First-principles data

| compound | space group | system | functional | remark | result |
|---|---|---|---|---|---|
| SnMgPb₂Se₄ | P2/m, #10 | ε_[010] = +0.75%, uniaxial | r²SCAN | doubtful: the gap is so narrow that the bands may be crossed or inverted | computed E_g^dir 0.102 eV |
| Mg₃RbKGeP₄ | P2, #3 | ε_[001] = +2.4%, uniaxial | HSE | without LO-TO splitting | maximum zone-center phonon frequency (no LO-TO splitting) 380 cm-1 |
| Ga₇P₆As | R3m, #160 | - | GGA-PBEsol | - | volume 20.5 Å^3/atom |
| Al8N5P3 | P3m1 | - | PET-OMat-S (machine-learned potential) | - | min. optical phonon freq. at Γ (imag. as negative) 41.74 cm-1 |